Calculated properties

ωB97M-V//ωB97X-D3(BJ) gives gaseous Rh(hfac)(C2H4)⁺ (cation of: (ethylene)(hexafluoroacetylacetonato)rhodium) a ground-state spin multiplicity of 2.
ωB97M-V//ωB97X-D3(BJ) gives gaseous ReF3⁻ (anion of: rhenium trifluoride) a ground-state spin multiplicity of 4.
ωB97M-V//PBE0-D3(BJ) gives gaseous [VH4]2 (remark: a species has a lower, rearranged form) a ground-state spin multiplicity of 3.
ωB97M-V//PBE0-D3(BJ) predicts that gaseous Sn(OtBu)2 has a ground-state spin multiplicity of 1.
ωB97M-V//ωB97X-D3(BJ) gives gaseous ScMe2⁺ (cation of: dimethylscandium) a ground-state spin multiplicity of 1.
ωB97M-V//ωB97X-D3(BJ) predicts that gaseous ZrCp(OH)2⁺ (cation of: (cyclopentadienyl)dihydroxozirconium) has a ground-state spin multiplicity of 1.
ωB97M-V//ωB97X-D3(BJ) gives gaseous MoH2F2 (name: difluorodihydridomolybdenum) (remark: a ground state's spin is unsure) a ground-state spin multiplicity of 3.
ωB97M-V//ωB97X-D3(BJ) predicts that gaseous RuBr(CO)2⁺ (cation of: bromodicarbonylruthenium) has a ground-state spin multiplicity of 1.
ωB97M-V//ωB97X-D3(BJ) predicts that gaseous SiMe(NEt2) (name: (diethylamido)(methyl)silicon) has a ground-state spin multiplicity of 1.
ωB97M-V//ωB97X-D3(BJ) gives gaseous RuCl3 (name: ruthenium trichloride) a ground-state spin multiplicity of 4.
ωB97M-V//ωB97X-D3(BJ) gives gaseous Te2 (name: ditellurium) a ground-state spin multiplicity of 3.
ωB97M-V//ωB97X-D3(BJ) gives gaseous Si(N(CH3)2)3 a ground-state spin multiplicity of 2.
ωB97M-V//ωB97X-D3(BJ) gives gaseous MgCl⁻ (anion of: magnesium monochloride) a ground-state spin multiplicity of 1.
ωB97M-V//PBE0-D3(BJ) gives gaseous NiHBr (remark: the program warned about an electronic state) a ground-state spin multiplicity of 3.
ωB97M-V//ωB97X-D3(BJ) gives gaseous IrOCl2⁻ (anion of: dichlorooxoiridium) a ground-state spin multiplicity of 3.
ωB97M-V//PBE0-D3(BJ) gives gaseous TiMe2 a ground-state spin multiplicity of 3.
ωB97M-V//ωB97X-D3(BJ) predicts that gaseous SiMe(NHMe) (name: methyl(methylamido)silicon) has a ground-state spin multiplicity of 1.
ωB97M-V//ωB97X-D3(BJ) gives gaseous AlFBr⁻ (anion of: bromofluoroaluminium) a ground-state spin multiplicity of 1.
ωB97M-V//PBE0-D3(BJ) predicts that gaseous Cu(dmap) (dmap: 1-dimethylamino-2-propoxo) has a ground-state spin multiplicity of 1.
ωB97M-V//ωB97X-D3(BJ) predicts that gaseous Mo(OSi(OSiH3)3)Cl4 has a ground-state spin multiplicity of 2.
ωB97M-V//ωB97X-D3(BJ) predicts that gaseous HfS⁻ (anion of: hafnium monosulfide) has a ground-state spin multiplicity of 2.
ωB97M-V//PBE0-D3(BJ) predicts that gaseous CBr2 has a ground-state spin multiplicity of 1.
ωB97M-V//ωB97X-D3(BJ) predicts that gaseous MoCp2(NH2)2 (name: diamidobis(cyclopentadienyl)molybdenum) has a ground-state spin multiplicity of 1.
ωB97M-V//ωB97X-D3(BJ) predicts that gaseous Cu(vtms)⁻ (in loosely held pieces, anion of: (vinyltrimethylsilane)copper) has a ground-state spin multiplicity of 1.
ωB97M-V//ωB97X-D3(BJ) predicts that gaseous RuCl3Br⁺ (cation of: bromotrichlororuthenium) has a ground-state spin multiplicity of 2.
ωB97M-V//ωB97X-D3(BJ) predicts that gaseous BiS⁻ (anion of: bismuth monosulfide) has a ground-state spin multiplicity of 3.
ωB97M-V//ωB97X-D3(BJ) predicts that gaseous TiMe2⁻ (anion of: dimethyltitanium) (remark: spin-contaminated) has a ground-state spin multiplicity of 2.
ωB97M-V//ωB97X-D3(BJ) gives gaseous FeCpH (name: (cyclopentadienyl)hydridoiron) a ground-state spin multiplicity of 5.
ωB97M-V//ωB97X-D3(BJ) gives gaseous Mo(NCMe)2 (name: bis(acetonitrile)molybdenum) a ground-state spin multiplicity of 5.
ωB97M-V//ωB97X-D3(BJ) gives gaseous Ti(NEt2) (name: (diethylamido)titanium) (remark: a ground state's spin is unsure) a ground-state spin multiplicity of 4.
ωB97M-V//ωB97X-D3(BJ) predicts that gaseous BiF⁻ (anion of: bismuth monofluoride) has a ground-state spin multiplicity of 2.
ωB97M-V//ωB97X-D3(BJ) gives gaseous Ga(SiH3) (name: (silyl)gallium) a ground-state spin multiplicity of 1.